{"compound": "La2Si2O7 in the amorphous state", "system": "reaction Si-O + H2 → Si-H + H-O of one molecule with one Si-O bond, single Si–O bond (1.59 Å) selected for a low-lying transition state, with the Si under attack coordinated by 4 O and the leaving O coordinated by 1 Si + 2 La, angles to the bond 94° and 114°, product state", "method": "r2SCAN+rVV10", "remark": "a learned potential made the glass; other bonds change too; the attacked bond doesn't fully break", "Si···O separation of the attacked centre and the leaving atom [Å]": 1.69, "distance of the molecule's attacking hydrogen atom from the attacked silicon atom [Å]": 1.65, "distance between the attacking H of the molecule and the transferred H [Å]": 2.24, "distance between the leaving-group oxygen and the transferring hydrogen [Å]": 0.98}
{"compound": "Zn2SiO4 in the amorphous state", "system": "reaction Si-O + CH3OH → Si-OCH3 + H-O of one molecule with one Si-O bond, at one 1.66 Å bond picked for a low transition state and for a low product, with the attacked Si bonded to 4 O, and the leaving O to 1 Si and 2 Zn at angles of 125° and 130° to the bond, in the product", "method": "r2SCAN+rVV10", "remark": "a learned potential made the glass; other bonds change too", "Si···O separation of the attacked centre and the leaving atom [Å]": 3.39, "internuclear distance r between the attacked silicon and the oxygen of the attacking molecule [Å]": 1.68, "O(molecule)–H(transferred) distance [Å]": 3.85, "distance between the leaving-group oxygen and the transferring hydrogen [Å]": 0.98}
{"compound": "amorphous SiO2 (densified)", "system": "reaction Si-O + HCl → Si-Cl + H-O of one molecule with one Si-O bond, TS for attack on Si with 4 O ligands, at one bond of length 1.64 Å selected for a low transition state, leaving O attached to 2 Si at 133° relative to the bond", "method": "r2SCAN+rVV10", "remark": "the glass is a bond-switching model; a higher saddle may lie on the way", "Si···O separation of the attacked centre and the leaving atom [Å]": 1.80, "internuclear distance r between the attacked silicon and the chlorine of the attacking molecule [Å]": 2.54, "Cl(molecule)–H(transferred) distance [Å]": 1.74, "distance between the leaving-group oxygen and the transferring hydrogen [Å]": 1.07}
{"compound": "ZrSiO4 in the amorphous state", "system": "reaction Si-O + H2 → Si-H + H-O of one molecule with one Si-O bond, one 1.61 Å Si–O bond chosen for a low transition state, attacked Si bonded to 4 O, leaving O bonded to 1 Si and 1 Zr at 126° to the bond, in the product", "method": "r2SCAN+rVV10", "remark": "a learned potential made the glass; the attacked bond doesn't fully break", "Si···O separation of the attacked centre and the leaving atom [Å]": 1.88, "distance of the molecule's attacking hydrogen atom from the attacked silicon atom [Å]": 1.51, "distance between the attacking H of the molecule and the transferred H [Å]": 2.25, "distance between the leaving-group oxygen and the transferring hydrogen [Å]": 0.97}
{"compound": "TiSi2O6 in the amorphous state", "system": "reaction Si-O + NH3 → Si-NH2 + H-O of one molecule with one Si-O bond, 1.64 Å Si–O bond, the one site taken for a low TS, attacked Si neighbours 4 O, leaving O neighbours 1 Si and 1 Ti, 140° to the bond, IS with the molecule adjacent", "method": "r2SCAN+rVV10", "remark": "a learned potential made the glass; other bonds change too", "Si···O separation of the attacked centre and the leaving atom [Å]": 1.64, "internuclear distance r between the attacked silicon and the nitrogen of the attacking molecule [Å]": 4.16, "N(molecule)–H(transferred) distance [Å]": 1.02, "distance between the leaving-group oxygen and the transferring hydrogen [Å]": 4.24}